DFT results

wurtzite GaN with Sc on 20.8% of the cation sites (stress-free, one quasi-random Ga38Sc10N48 cell, single domain) was studied in r2SCAN (remark: not checked against measurements), where its piezoelectric coefficient e33 equals 1.24 C m⁻², its piezoelectric coefficient e31 equals -0.47 C m⁻², its piezoelectric coefficient e15 equals -0.27 C m⁻² and its substrate-clamped piezoelectric coefficient (e31,f) equals -0.95 C m⁻².

Within r2SCAN+rVV10, wurtzite AlN with 8.33% Ca and 8.33% Zr on the cation sublattice ((0001) thin film under +3% biaxial strain, one quasirandom Al40Ca4Zr4N48 supercell, monodomain state) (remark: not checked against measurements) is found to have a piezoelectric coefficient e33 of 2.50 C m⁻², a piezoelectric coefficient e31 of -0.48 C m⁻², a piezoelectric coefficient e15 of -0.15 C m⁻² and a substrate-clamped piezoelectric coefficient (e31,f) of -1.74 C m⁻².

Hf0.5Zr0.5O2 (Pca2₁) doped with Ce at 6.25% of the cation sublattice (Hf15Zr15Ce2O64 SQS (one configuration), (001) film, in-plane strain +3% biaxial, single domain, long axis labelled 1, polarization axis labelled 3 with its sense taken from the fluorite parent) was studied in r2SCAN (remark: not checked against measurements), where its piezoelectric coefficient e33 equals -2.94 C m⁻², its piezoelectric coefficient e31 equals -5.34 C m⁻², its piezoelectric coefficient e32 equals -2.86 C m⁻², its piezoelectric coefficient e15 equals -0.92 C m⁻² and its piezoelectric coefficient e24 equals 0.12 C m⁻².

Within PBEsol, hexagonal wurtzite GaN (film orientation (0001), biaxial strain 0%, domain state: single) (remark: not checked against measurements) is found to have a piezoelectric coefficient e33 of 0.75 C m⁻², a piezoelectric coefficient e31 of -0.43 C m⁻², a piezoelectric coefficient e15 of -0.29 C m⁻² and a substrate-clamped piezoelectric coefficient (e31,f) of -0.61 C m⁻².

HfO2 (Pca2₁) doped with Ti at 25% of the cation sublattice (zero stress, single Hf24Ti8O64 SQS, single domain, axis 1 ∥ long axis, axis 3 ∥ P (fluorite reference)) was studied in LDA (remark: not checked against measurements), where its piezoelectric coefficient e33 equals -1.57 C m⁻², its piezoelectric coefficient e31 equals -2.37 C m⁻², its piezoelectric coefficient e32 equals -1.90 C m⁻², its piezoelectric coefficient e15 equals -0.47 C m⁻² and its piezoelectric coefficient e24 equals 0.94 C m⁻².

Within PBEsol, AlN (wurtzite), In content 41.7% of cation sites (fully relaxed, single Al28In20N48 SQS, single domain) (remark: not checked against measurements) is found to have a piezoelectric coefficient e33 of 1.27 C m⁻², a piezoelectric coefficient e31 of -0.60 C m⁻², a piezoelectric coefficient e15 of -0.40 C m⁻² and a substrate-clamped piezoelectric coefficient (e31,f) of -1.02 C m⁻².

Within HSE06, Pca2₁ Hf0.5Zr0.5O2 with Ga on 12.5% and Ta on 12.5% of the cation sites (zero stress, single Hf12Zr12Ga4Ta4O64 SQS, single domain, axis 1 ∥ long axis, axis 3 ∥ P (fluorite reference)) (remark: not checked against measurements; the polar phase is strongly distorted; functionals disagree widely) is found to have a piezoelectric coefficient e33 of -2.99 C m⁻².

Within r2SCAN+rVV10, polar orthorhombic (Pca21) Hf0.5Zr0.5O2 with N on 1.56% of the anion sites and F on 1.56% of the anion sites (zero stress, single Hf16Zr16O62NF SQS, single domain, axis 1 ∥ long axis, axis 3 ∥ P (fluorite reference)) (remark: not checked against measurements) is found to have a piezoelectric coefficient e33 of -1.38 C m⁻², a piezoelectric coefficient e31 of -1.55 C m⁻², a piezoelectric coefficient e32 of -1.59 C m⁻², a piezoelectric coefficient e15 of -0.24 C m⁻² and a piezoelectric coefficient e24 of 0.65 C m⁻².

Within HSE06, As-doped wurtzite Al0.67Sc0.33N (2.08% anion substitution) (fully relaxed, single Al32Sc16N47As SQS, single domain) (remark: not checked against measurements) is found to have a piezoelectric coefficient e33 of 2.40 C m⁻², a piezoelectric coefficient e31 of -0.68 C m⁻², a piezoelectric coefficient e15 of -0.24 C m⁻² and a substrate-clamped piezoelectric coefficient (e31,f) of -2.09 C m⁻².

wurtzite AlN with 25% Mg and 8.33% W on the cation sublattice (fully relaxed, single Al32Mg12W4N48 SQS, single domain) was studied in r2SCAN+rVV10 (remark: not checked against measurements), where its piezoelectric coefficient e33 equals 1.84 C m⁻², its piezoelectric coefficient e31 equals -0.53 C m⁻², its piezoelectric coefficient e15 equals -0.28 C m⁻² and its substrate-clamped piezoelectric coefficient (e31,f) equals -1.31 C m⁻².

wurtzite ZnO:Ga with 4.17% cation-site substitution and 2.08% of cation sites vacant for charge compensation (fully relaxed, single Zn45Ga2O48 SQS, single domain) was studied in r2SCAN+rVV10 (remark: not checked against measurements), where its piezoelectric coefficient e33 equals 1.31 C m⁻², its piezoelectric coefficient e31 equals -0.75 C m⁻², its piezoelectric coefficient e15 equals -0.51 C m⁻² and its substrate-clamped piezoelectric coefficient (e31,f) equals -1.44 C m⁻².

GaN (wurtzite), B content 4.17% of cation sites ((0001) thin film under +3% biaxial strain, one quasirandom Ga46B2N48 supercell, monodomain state) was studied in PBEsol (remark: not checked against measurements), where its piezoelectric coefficient e33 equals 1.09 C m⁻², its piezoelectric coefficient e31 equals -0.13 C m⁻², its piezoelectric coefficient e15 equals -0.10 C m⁻² and its substrate-clamped piezoelectric coefficient (e31,f) equals -0.40 C m⁻².

wurtzite GaN:Sc with 41.7% cation substitution and Sc columns running along the c axis (no external stress, supercell composition Ga28Sc20N48, one polar domain) was studied in HSE06 (remark: not checked against measurements), where its piezoelectric coefficient e33 equals 1.86 C m⁻², its piezoelectric coefficient e31 equals -0.52 C m⁻², its piezoelectric coefficient e15 equals -0.23 C m⁻² and its substrate-clamped piezoelectric coefficient (e31,f) equals -1.56 C m⁻².

Al0.83Sc0.17N (wurtzite), La content 4.17% of cation sites (fully relaxed, single Al38Sc8La2N48 SQS, single domain) was studied in PBEsol (remark: not checked against measurements), where its piezoelectric coefficient e33 equals 1.92 C m⁻², its piezoelectric coefficient e31 equals -0.68 C m⁻², its piezoelectric coefficient e15 equals -0.40 C m⁻² and its substrate-clamped piezoelectric coefficient (e31,f) equals -1.57 C m⁻².

Within r2SCAN+rVV10, lanthanum- and cerium-doped Pca2_1 Hf0.5Zr0.5O2 with the two dopants on 6.25% and 3.12% of the cation sites respectively and 1.56% of the O sites vacant for charge compensation (zero stress, single Zr15Hf14La2CeO63 SQS, single domain, axis 1 ∥ long axis, axis 3 ∥ P (fluorite reference)) (remark: not checked against measurements) is found to have a piezoelectric coefficient e33 of -1.52 C m⁻², a piezoelectric coefficient e31 of -1.26 C m⁻², a piezoelectric coefficient e32 of -1.53 C m⁻², a piezoelectric coefficient e15 of -0.20 C m⁻² and a piezoelectric coefficient e24 of 0.66 C m⁻².

wurtzite Al0.67Sc0.33N in which Zn replaces 4.17% of the cations and O replaces 4.17% of the anions (fully relaxed, single Al30Sc16Zn2N46O2 SQS, single domain) was studied in PBEsol (remark: not checked against measurements), where its piezoelectric coefficient e33 equals 3.08 C m⁻², its piezoelectric coefficient e31 equals -0.78 C m⁻², its piezoelectric coefficient e15 equals -0.24 C m⁻² and its substrate-clamped piezoelectric coefficient (e31,f) equals -3.16 C m⁻².

Within PBEsol, lanthanum- and germanium-doped Pca2_1 Hf0.5Zr0.5O2 with the two dopants on 6.25% and 3.12% of the cation sites respectively and 1.56% of the O sites vacant for charge compensation (zero stress, single Zr15Hf14La2GeO63 SQS, single domain, axis 1 ∥ long axis, axis 3 ∥ P (fluorite reference)) (remark: not checked against measurements) is found to have a piezoelectric coefficient e33 of -1.16 C m⁻², a piezoelectric coefficient e31 of -1.13 C m⁻², a piezoelectric coefficient e32 of -1.23 C m⁻², a piezoelectric coefficient e15 of -0.09 C m⁻² and a piezoelectric coefficient e24 of 0.77 C m⁻².

polar orthorhombic (Pca21) ZrO2 with Al on 6.25% of the cation sites, compensating vacancies on 1.56% of the O sites and uncompensated vacancies on 1.56% of the O sites (stress-free, one quasi-random Zr30Al2O62 cell, single domain, axis 1 the long one and 3 along the polarization as counted from fluorite) was studied in PBEsol (remark: not checked against measurements), where its piezoelectric coefficient e33 equals -1.44 C m⁻², its piezoelectric coefficient e31 equals -1.37 C m⁻², its piezoelectric coefficient e32 equals -1.62 C m⁻², its piezoelectric coefficient e15 equals -0.37 C m⁻² and its piezoelectric coefficient e24 equals 0.91 C m⁻².

AlN (wurtzite), Y content 8.33% of cation sites ((0001) thin film under +1% biaxial strain, one quasirandom Al44Y4N48 supercell, monodomain state) was studied in PBEsol (remark: not checked against measurements), where its piezoelectric coefficient e33 equals 2.02 C m⁻², its piezoelectric coefficient e31 equals -0.65 C m⁻², its piezoelectric coefficient e15 equals -0.29 C m⁻² and its substrate-clamped piezoelectric coefficient (e31,f) equals -1.46 C m⁻².

gadolinium- and silicon-doped Pca2_1 HfO2 with the two dopants on 6.25% and 3.12% of the cation sites respectively and 1.56% of the O sites vacant for charge compensation (zero stress, single Hf29Gd2SiO63 SQS, single domain, axis 1 ∥ long axis, axis 3 ∥ P (fluorite reference)) was studied in r2SCAN (remark: not checked against measurements), where its piezoelectric coefficient e33 equals -0.81 C m⁻², its piezoelectric coefficient e31 equals -1.11 C m⁻², its piezoelectric coefficient e32 equals -0.99 C m⁻², its piezoelectric coefficient e15 equals -0.05 C m⁻² and its piezoelectric coefficient e24 equals 0.67 C m⁻².

Within PBEsol, Pca2₁ ZrO2 with Lu on 6.25% and Ta on 6.25% of the cation sites (zero stress, single Zr28Lu2Ta2O64 SQS, single domain, axis 1 ∥ long axis, axis 3 ∥ P (fluorite reference)) (remark: not checked against measurements) is found to have a piezoelectric coefficient e33 of -1.52 C m⁻², a piezoelectric coefficient e31 of -1.63 C m⁻², a piezoelectric coefficient e32 of -1.72 C m⁻², a piezoelectric coefficient e15 of -0.25 C m⁻² and a piezoelectric coefficient e24 of 0.79 C m⁻².

polar orthorhombic HfO2 (space group 29) with cation-site Ba at 3.12% and compensating O vacancies on 1.56% of the O sublattice (Hf31BaO63 SQS (one configuration), (001) film, in-plane strain -1% biaxial, single domain, long axis labelled 1, polarization axis labelled 3 with its sense taken from the fluorite parent) was studied in LDA (remark: not checked against measurements), where its piezoelectric coefficient e33 equals -1.29 C m⁻², its piezoelectric coefficient e31 equals -0.98 C m⁻², its piezoelectric coefficient e32 equals -1.53 C m⁻², its piezoelectric coefficient e15 equals -0.07 C m⁻² and its piezoelectric coefficient e24 equals 0.68 C m⁻².

polar orthorhombic ZrO2 (Pca2₁) with N on 3.12% of anion sites, charge-compensated by vacancies on 1.56% of O sites ((001) film, biaxial misfit strain +2%, Zr32O61N2 computational cell, one domain, axis 1 longest, P defined relative to fluorite and pointing along axis 3) was studied in r2SCAN (remark: not checked against measurements), where its piezoelectric coefficient e33 equals -1.77 C m⁻², its piezoelectric coefficient e31 equals -3.01 C m⁻², its piezoelectric coefficient e32 equals -2.00 C m⁻², its piezoelectric coefficient e15 equals -0.55 C m⁻² and its piezoelectric coefficient e24 equals 0.53 C m⁻².

Within r2SCAN, wurtzite ZnO with Cd on 16.7% of the cation sites (stress-free, one quasi-random Zn40Cd8O48 cell, single domain) (remark: not checked against measurements) is found to have a piezoelectric coefficient e33 of 1.34 C m⁻², a piezoelectric coefficient e31 of -0.65 C m⁻², a piezoelectric coefficient e15 of -0.51 C m⁻² and a substrate-clamped piezoelectric coefficient (e31,f) of -1.40 C m⁻².